r2SCAN run on calcium manganese germanide Ca2MnGe2 in C2/m, No. 12, neutral Ca vacancy (VCa) (5-fold site), supercell size: 30 atoms finished: electronic DOS in a window of about ±0.4 eV centered on the Fermi energy = 0.275 states/eV per atom, spin polarization P close to the Fermi level = 5.10 %, total spin magnetic moment of the cell = 0.102 Bohr magnetons, largest on-site spin moment = 4.046 Bohr magnetons
r2SCAN run on AgCu6 intermetallic in Immm, No. 71, (010)-oriented surface, thickness t = 5.2 Å finished: workfunction = 4.4 eV